Computed values

formula; symmetry; method; enthalpy of formation [eV atom⁻¹]; experiment
orthorhombic CsCoO₂; Pnma, orthorhombic; r2SCAN+U; -1.38; -
hexagonal NpPdPb; P6₃/mmc, hexagonal; DFT-PBE; -0.19; -
cubic Cs₃SbTe₄; I-43m, cubic; DFT-r2SCAN; -0.85; -
Mg5Tl; Cm; DFT-r2SCAN; 0.01; -
tetragonal GdNbIr₂Sb₂; I-42d, tetragonal; DFT-r2SCAN; -0.86; -
monoclinic LiMnWCl₆; C2, monoclinic; r2SCAN+U; -1.46; -
orthorhombic Ni₂GaOF₅; Pca2₁, orthorhombic; r2SCAN+U; -2.36; -
Na2CaSbH; P4/mmm; DFT-HSE06; -0.64; -
rhombohedral CeSn₄As₅; R-3m, rhombohedral; DFT-r2SCAN; -0.33; -
As2Te3; C2; rev-vdW-DF2; 0.05; As2Te3 (C2/m): formation enthalpy -9 kcal/mol (298 K)
orthorhombic Cs₂KP; Pmmn, orthorhombic; r2SCAN+rVV10; -0.29; -
tetragonal Rb₄Co₃O₈; P-4, tetragonal; r2SCAN+U; -1.18; -
wurtz-stannite Ag₂HgGeS₄; -; DFT-r2SCAN; -0.30; -
cristobalite-like germanium diselenide; I-42d, tetragonal; HSEsol; -0.30; GeSe2 (phase not stated): formation enthalpy -90 kJ/mol (298 K)
rhombohedral LuUAs₂; R-3m, rhombohedral; DFT-r2SCAN; -1.45; -
monoclinic Tl₂Cu₂O₃; C2/m, monoclinic; DFT-r2SCAN; -0.67; -